First-principles data

Q: What does SevenNet-0+D3(BJ) (machine-learned potential) give for a neutral Si vacancy in GeO8Si2Sn (space group Cmmm) (24-atom cell, from the pure elements)?
A: The formation energy is 14.10 eV.

Task: estimate the PET-OMat-S (machine-learned potential) result for a neutral B vacancy in B6Co23 (space group Fm-3m) (29-atom cell, Co-rich).
Answer: formation energy 1.00 eV

Q: What does PBEsol give for a neutral N vacancy in Ge2N2O (space group Cm) (30-atom cell, from the pure elements) (remark: doubtful: it includes the strain energy of another functional's geometry)?
A: The formation energy is 2.78 eV.

Task: estimate the PBE+D3(BJ) result for a neutral S-on-Te antisite in PtSTe (space group P-3m1) (24-atom cell, from the pure elements).
Answer: formation energy -0.12 eV

Q: What does SevenNet-l3i5 (machine-learned potential) give for a neutral I self-interstitial in BrINi (space group R3m) (24-atom cell, from the pure elements) (remark: doubtful: it includes the strain energy of another functional's geometry)?
A: The formation energy is 2.33 eV.

Q: What does PBE give for a neutral Ag-on-In antisite defect in Ag3In (space group Cmmm) (under +0.5% of biaxial strain in the (110) plane, 32-atom cell, In-rich) (remark: doubtful: it includes the strain energy of another functional's geometry)?
A: The formation energy is -0.18 eV.

Task: estimate the PBE result for a neutral Ru vacancy (site 2 of 2) in ordered W0.5Mo0.5Ru3 (space group P-6m2) (24-atom cell, from the pure elements).
Answer: formation energy 2.76 eV

Task: estimate the LDA result for a neutral N vacancy in MoN (space group P63/mmc) (32-atom cell, Mo-rich) (remark: doubtful: it includes the strain energy of another functional's geometry).
Answer: formation energy 0.59 eV

Q: What does PBE give for a neutral H interstitial in SnSi7Ge8 (space group I-4m2) (32-atom cell, from the pure elements) (remark: doubtful: it includes the strain energy of another functional's geometry)?
A: The formation energy is 1.39 eV.

Task: estimate the PBEsol result for a neutral Hf vacancy in CHfN3Ti3 (space group R3m) (under +4.5% of biaxial strain in the (0001) plane, 32-atom cell, from the pure elements).
Answer: formation energy 3.86 eV

Q: What does MACE-MPA-0+D3(BJ) (machine-learned potential) give for a neutral Na vacancy in antifluorite Na2O (48-atom cell, O-rich)?
A: The formation energy is -0.70 eV.

Q: What does revPBE+D3(BJ) give for neutral interstitial Li in S3SeTe2Zn6 (space group Pmm2) (24-atom cell, from the pure elements)?
A: The formation energy is 0.57 eV.

Q: What does r2SCAN+D3(BJ) give for a neutral Se-on-W antisite (next to 6 S) in W2S3Se (space group P3m1) (24-atom cell, from the pure elements)?
A: The formation energy is 6.29 eV.

Task: estimate the r2SCAN result for a neutral Ga vacancy in GaMgO4Sc (space group Imma) (28-atom cell, from the pure elements).
Answer: formation energy 9.25 eV

Q: What does PBE+D3(BJ) give for a neutral Mo vacancy (site 3 of 3) in WMo3S8 (space group Pmm2) (24-atom cell, from the pure elements)?
A: The formation energy is 6.92 eV.

Task: estimate the r2SCAN result for a neutral S vacancy (site 2 of 3) in Na6OS5 (space group P31m) (36-atom cell, from the pure elements).
Answer: formation energy 0.52 eV

Q: What does PET-OMat-S (machine-learned potential) give for a neutral Se-on-S antisite defect in ordered PbS0.5Se0.5 (space group R-3m) (28-atom cell, from the pure elements)?
A: The formation energy is -0.01 eV.

Task: estimate the r2SCAN+D3(BJ)-ATM result for a neutral In vacancy (site 2 of 3) in GaIn3S2Se2 (space group P3m1) (under +1.5% of biaxial strain in the (0001) plane, 32-atom cell, from the pure elements) (remark: doubtful: it includes the strain energy of another functional's geometry).
Answer: formation energy 2.97 eV

Q: What does PBE give for a neutral Ir-on-Ru antisite defect in IrRu (space group P-6m2) (36-atom cell, Ru-rich) (remark: doubtful: it includes the strain energy of another functional's geometry)?
A: The formation energy is 0.16 eV.

Q: What does PBE give for a neutral Sb-on-Bi antisite defect in Bi3Sb5 (space group R3m) (32-atom cell, Bi-rich)?
A: The formation energy is 0.03 eV.

Task: estimate the PBEsol result for a neutral N interstitial in Ag2Al5 (space group R-3m) (28-atom cell, Ag-rich).
Answer: formation energy -0.92 eV

Task: estimate the r2SCAN result for a neutral Bi-on-Sb antisite (site 2 of 3) in BiSb3Se3Te3 (space group Cm) (30-atom cell, from the pure elements) (remark: doubtful: it includes the strain energy of another functional's geometry).
Answer: formation energy -0.41 eV

Task: estimate the SevenNet-l3i5 (machine-learned potential) result for a neutral Pt self-interstitial in Pt2Te3 (space group C2/m) (30-atom cell, Pt-rich) (remark: doubtful: it includes the strain energy of another functional's geometry).
Answer: formation energy 0.94 eV

Task: estimate the r2SCAN+D3(BJ) result for neutral interstitial O in Br2Mo2S (space group Cmcm) (30-atom cell, from the pure elements).
Answer: formation energy 0.78 eV